1. CH3CC* → CH2CC* + H* on the Si-terminated Mo5Si3(110) surface: optB88-vdW//rev-vdW-DF2 (remark: not checked against measurements) ΔE_rxn (species adsorbed separately) 0.37 eV
2. cubic diamond (carbon), Co_{C}, charge -2, spin 3/2, about Td symmetry, nucleus: C with 4 C at 1.54 to 1.56 Å, 2.95 Å from the atom with the most spin, mean of 12 alike: HSE06 hybrid DFT principal ¹³C hyperfine coupling constant of smallest magnitude 1.53 MHz, middle principal component of the carbon-13 HFC tensor (ordered by magnitude) 1.90 MHz, largest-magnitude principal value of the ¹³C hyperfine tensor 3.35 MHz, core-polarization correction to the ¹³C Fermi-contact hyperfine coupling -0.35 MHz